Simulation summary

We ran r²SCAN on BeRbBr$_{3}$ in Cmc2$_{1}$ and found that its formation enthalpy is -1.6 eV/atom.

We ran GGA-PBEsol on ordered PbGe$_{1.5}$Si$_{1.5}$ in Amm2 and found that its formation enthalpy is 0.3 eV/atom.

When ordered In$_{0.25}$Al$_{0.75}$P$_{0.5}$As$_{0.5}$ in Cm is calculated with PBEsol+D3(BJ) (remark: doubtful: it includes the strain energy of another functional's geometry), the formation enthalpy is -0.4 eV/atom.

When Li$_{2}$BaSiTe$_{3}$Se in Cm is calculated with HSE, the formation enthalpy is -1.1 eV/atom.

When Co$_{3}$MnSe$_{4}$ in P$\bar{4}$3m is calculated with MACE-MPA-0 (machine-learned potential), the formation enthalpy is -0.3 eV/atom.

When Ta$_{2}$Sn$_{2}$O$_{7}$ in C2/m is calculated with SevenNet-l3i5 (machine-learned potential), the formation enthalpy is -2.2 eV/atom.

When AgRbCs$_{2}$F$_{4}$ in Immm is calculated with GGA-PBEsol, the formation enthalpy is -2.2 eV/atom.

When ordered CsK$_{0.5}$Rb$_{0.5}$Se$_{0.25}$S$_{0.75}$ in Fmm2 is calculated with GAM, the formation enthalpy is -0.9 eV/atom.

We ran GGA-PBEsol on LaBa$_{2}$AsO$_{6}$ in C2/m and found that its formation enthalpy is -2.6 eV/atom.

We ran SG4 on AgLa$_{2}$Sr in P4mm and found that its formation enthalpy is -0.1 eV/atom.

When Al3InP4 in Cm is calculated with GGA-PBEsol, the formation enthalpy is -0.5 eV/atom.

We ran MACE-MPA-0 (machine-learned potential) on BiScS$_{2}$ in C2/c and found that its formation enthalpy is -1.2 eV/atom.

We ran GGA-PBEsol on GaNaH$_{2}$ in Cmcm and found that its formation enthalpy is -0.2 eV/atom.

We ran BEEF-vdW on Nb$_{2}$AlB$_{6}$ in P6/mmm and found that its formation enthalpy is -0.5 eV/atom.

When SnPb3Te4 in Pm-3m is calculated with GGA-PBEsol, the formation enthalpy is -0.3 eV/atom.

When Y$_{2}$CBr$_{2}$ in R$\bar{3}$m is calculated with r²SCAN+D3(BJ), the formation enthalpy is -1.7 eV/atom.